When intermetallic Mg3Au2Zn4 (C2/m, no. 12) is calculated with DFT (r2SCAN), the real part of the relative permittivity at 633 nm is -17 and the imaginary part of the dielectric function at 633 nm is 16. When intermetallic Mg3CoPd2Sn3 (P-62m, no. 189) is calculated with DFT (r2SCAN), the mean Bader effective charge QB of Mg is 1.60 e, the mean Bader effective charge QB of Co is -0.75 e, the mean Bader effective charge QB of Pd is -1.51 e and the mean Bader effective charge QB of Sn is -0.34 e. We ran DFT (r2SCAN) on manganese nickel palladium nitride (Mn6NiPdN2) (P4/mmm, no. 123) and found that its volume is 12.1 Å³/atom. When intermetallic Y5ScCu6 (Immm, no. 71) is calculated with DFT (r2SCAN), the ε″ (interband, 3 eV) is 6.4 and the ε″ (interband, 5 eV) is 8.3. When intermetallic LaAgGa2 (Cmcm, no. 63) is calculated with DFT (r2SCAN), the volume-normalized absorption cross section of a small nanosphere in water (400–700 nm) is 15 μm²/μm³ and the volume-normalized absorption cross section of a small nanosphere in water (700–1350 nm) is 4.3 μm²/μm³. When AcAg(SeO3)2 (R-3, no. 148) is calculated with hybrid DFT (HSE06), the calculated electronic band gap is 5.14 eV. We ran DFT (r2SCAN) on intermetallic Y4Pd3Pt (Pm, no. 6) and found that its real part of the relative permittivity at 633 nm is -1.9 and its imaginary part of the dielectric function at 633 nm is 14. When sodium silver copper fluoride (Na4AgCu3F12) (Im-3, no. 204) is calculated with r2SCAN+U, the intraband plasma frequency is 0.44 eV, the square root of the mean-square Fermi velocity is 0.30 ×10⁵ m/s, the resistivity–mean free path product (ρλ) is 81.9 ×10⁻¹⁶ Ω m² and the current spin polarization is 100 %.